Computed values

Compound & Case & Method & Remark & Hf 4f7/2 binding energy (referenced to the vacuum level of the adsorbate-free surface, calibrated to one measured line) [eV] \\
\hline
pristine ($\bar{1}$11) facet of m-HfO$_{2}$ & surface Hf atom (bonded to 6 O, and to C of the adsorbate; 0.9 Å below the adsorbate-free surface's top heavy atom) beside intact adsorbed AlMe2(OiPr), coverage 0.76 per nm² & r2SCAN ΔSCF on r2SCAN+rVV10 geometries & its lab check passed, but had no case like this; its calibration, in a metal, may not carry over; less sure for a transition metal in a compound & 21.76 \\